First-principles data

Formula & Case & Theory & Remark & ΔG(separated reactants → TS1) for Si-O formation with 2 H transfers at 25 °C [kJ mol⁻¹] \\
\hline
the aqueous cleavage of the Si-F bond of SiH(SiH3)2-F (a cluster model of silicon after a halogen's etch) by OH⁻ & 3 further explicit waters, etchant at 1 mol/L, associative path & LC-ωPBE-D3(BJ)/SMD//B3LYP-D4 & this method missed its lab check; in ωB97M-V/SMD it lies below a neighboring minimum, so is no barrier from that side & 33.6 \\